r2SCAN+rVV10//rev-vdW-DF2 predicts that the surface reaction SiHF_ads → SiH_ads + F_ads on single-crystal Mo(111) (remark: not checked against measurements) has a reaction energy with each species adsorbed separately of -0.30 eV.